Calculated properties

W2O2Te3Se4Cl8 (Cc) by r2SCAN+U+rVV10 → stiffness coefficient c44 12.7 GPa, stiffness coefficient c55 11.3 GPa, stiffness coefficient c66 9.5 GPa, stiffness coefficient c15 4.1 GPa, stiffness coefficient c25 -0.2 GPa, stiffness coefficient c35 -4.1 GPa
Zn3CuCa (Cmcm) by DFT (r2SCAN) → stiffness coefficient c11 82.1 GPa, stiffness coefficient c12 66.4 GPa, stiffness coefficient c13 42.8 GPa, stiffness coefficient c22 88.9 GPa, stiffness coefficient c23 65.5 GPa, stiffness coefficient c33 88.4 GPa